Calculations on the first transition state in the aqueous cleavage of the Ge-Ge bond of GeH(GeH3)(OH)-GeH3 (a cluster model of germanium) by water (helped by NH3) (3 further explicit waters, etchant at 1 mol/L, associative path; at this point: Ge-O forms and H transfer) with ωB97M-V/SMD//B3LYP-D4 yield a Ge-Ge Wiberg bond order (bond to the leaving group) of 0.96, an intrinsic atomic orbital charge on the central Ge of 0.55 e, an intrinsic atomic orbital charge on the leaving Ge of 0.25 e and a Ge-O Wiberg bond order (forming bond) of 0.30.
Calculations on a slab model of the monoclinic ZrO2 (-111) surface (P21/c, free-standing, 6 cation layers) (bare film, 1 Zr replaced by La and 1 O replaced by F per 44 Å², dopants one cation layer below the surface) with r2SCAN on r2SCAN+rVV10 geometries (remark: not checked against measurements) yield a solution energy (taking up hexagonal La2O3 and HF and giving off monoclinic ZrO2 and H2O) of -0.084 eV per La and a change on doping in the vacuum-level step (face near the dopants minus far face) of 0.50 eV.